Simulation summary

C$_{24}$H$_{26}$N$_{4}$Ni$_{2}$O$_{16}$ (P$\bar{1}$, triclinic) by r2SCAN+rVV10 => slope of E$_{g}$ versus pressure 17.0 meV/GPa, calculated derivative of the band gap with respect to ln V -0.26 eV, calculated V(∂E$_{g}$^dir/∂V) -0.37 eV, log-log slope of magnetic moment versus volume 0.01, B 15.2 GPa
SnMnF$_{4}$ (C2, monoclinic) by r2SCAN+U+rVV10 => slope of E$_{g}$ versus pressure -32.4 meV/GPa, calculated derivative of the band gap with respect to ln V 1.04 eV, calculated V(∂E$_{g}$^dir/∂V) 1.46 eV, log-log slope of magnetic moment versus volume 0.03, B 32.0 GPa
C$_{10}$H$_{6}$Br$_{6}$HgN$_{2}$ (C2/m, monoclinic) by r2SCAN+rVV10 => slope of E$_{g}$ versus pressure -64.5 meV/GPa, calculated derivative of the band gap with respect to ln V 0.90 eV, calculated V(∂E$_{g}$^dir/∂V) -0.35 eV, B 14.0 GPa
Ga$_{2}$SrTe$_{4}$ (I422, tetragonal) by r2SCAN+rVV10 => slope of E$_{g}$ versus pressure -108 meV/GPa, calculated derivative of the band gap with respect to ln V 3.10 eV, calculated V(∂E$_{g}$^dir/∂V) 1.27 eV, B 28.8 GPa
BaAg2GeTe3S (P1) by r2SCAN+rVV10 => slope of E$_{g}$ versus pressure -65.7 meV/GPa, calculated derivative of the band gap with respect to ln V 1.87 eV, calculated V(∂E$_{g}$^dir/∂V) 1.87 eV, B 28.4 GPa
Na7Al2Sb5 (P21/m) by r2SCAN+rVV10 => slope of E$_{g}$ versus pressure -25.7 meV/GPa, calculated derivative of the band gap with respect to ln V 0.76 eV, calculated V(∂E$_{g}$^dir/∂V) 0.53 eV, B 29.7 GPa
LiSr$_{2}$CN$_{2}$Br$_{3}$ (Fd$\bar{3}$m, cubic) by DFT (r2SCAN) => slope of E$_{g}$ versus pressure 85.6 meV/GPa, calculated derivative of the band gap with respect to ln V -3.49 eV, calculated V(∂E$_{g}$^dir/∂V) -3.50 eV, B 40.8 GPa
C$_{12}$H$_{12}$Br$_{4}$CuN$_{2}$ (P$\bar{1}$, triclinic) by r2SCAN+rVV10 => slope of E$_{g}$ versus pressure -3.6 meV/GPa, calculated derivative of the band gap with respect to ln V 0.04 eV, calculated V(∂E$_{g}$^dir/∂V) -0.01 eV, B 11.3 GPa
FeSb$_{4}$O$_{12}$ (P1, triclinic) by r2SCAN+U => slope of E$_{g}$ versus pressure -13.9 meV/GPa, calculated derivative of the band gap with respect to ln V 1.62 eV, log-log slope of magnetic moment versus volume 0.07, B 116 GPa
TiP$_{3}$O$_{9}$ (titanium metaphosphate) (Cc, monoclinic) by r2SCAN+U => slope of E$_{g}$ versus pressure 10.7 meV/GPa, calculated derivative of the band gap with respect to ln V -0.53 eV, calculated V(∂E$_{g}$^dir/∂V) -0.43 eV, log-log slope of magnetic moment versus volume 0.05, B 49.9 GPa
V$_{4}$TiCoO$_{12}$ (C2, monoclinic) by r2SCAN+U => slope of E$_{g}$ versus pressure 2.7 meV/GPa, calculated derivative of the band gap with respect to ln V -0.14 eV, calculated V(∂E$_{g}$^dir/∂V) -0.28 eV, log-log slope of magnetic moment versus volume 0.08, B 51.6 GPa
InScMnSe$_{3}$ (Cmcm, orthorhombic) by r2SCAN+rVV10 => slope of E$_{g}$ versus pressure -186 meV/GPa, calculated derivative of the band gap with respect to ln V 5.46 eV, log-log slope of magnetic moment versus volume 0.03, B 29.3 GPa
bradaczekite (NaCu$_{4}$As$_{3}$O$_{12}$) by DFT (r2SCAN) => slope of E$_{g}$ versus pressure -63.5 meV/GPa, calculated derivative of the band gap with respect to ln V 4.41 eV, calculated V(∂E$_{g}$^dir/∂V) 4.39 eV, log-log slope of magnetic moment versus volume 0.02, B 69.4 GPa
MnBF$_{5}$ (C2/c, monoclinic) by r2SCAN+U => slope of E$_{g}$ versus pressure -27.1 meV/GPa, calculated derivative of the band gap with respect to ln V 0.49 eV, calculated V(∂E$_{g}$^dir/∂V) 0.75 eV, log-log slope of magnetic moment versus volume 0.01, B 18.2 GPa
AgCa$_{5}$O$_{6}$ (C2/m, monoclinic) by DFT (r2SCAN) => slope of E$_{g}$ versus pressure -8.2 meV/GPa, calculated derivative of the band gap with respect to ln V 0.93 eV, calculated V(∂E$_{g}$^dir/∂V) 0.91 eV, log-log slope of magnetic moment versus volume 0.18, B 113 GPa
La$_{2}$CaF$_{8}$ (C2/m, monoclinic) by DFT (r2SCAN) => slope of E$_{g}$ versus pressure 42.2 meV/GPa, calculated derivative of the band gap with respect to ln V -3.39 eV, calculated V(∂E$_{g}$^dir/∂V) -2.83 eV, B 80.3 GPa